LAK ΔSCF on r2SCAN geometries gives a Zr atom (bonded to 4 O at 1.92 to 2.10 Å, 1 Cl at 2.61 Å and 1 N at 2.87 Å; bonded to the added Cl; 2.8 Å into the monoclinic ZrO2(010) from the electrode's outer plane) at Cl on O's site (2.3 Å into the monoclinic ZrO2(010) from the electrode's outer plane) in a stack of metal-insulator-metal stack of monoclinic (010) ZrO2 with (001) TiN electrodes (remark: atoms' shifts narrowly missed their lab check; one small model of the interface; the stack has a lower, rebuilt form; includes a wider rearrangement of the stack; the stack's own moments are left out; a final state screened by an electron from the metal, up to 1 eV under the poorly screened one; the oxide's binding energies are probably too high) a ΔEB(Zr 3d) relative to ZrF4 vapor (solid referred to the Fermi level, vapor to the vacuum level) of -9.24 eV.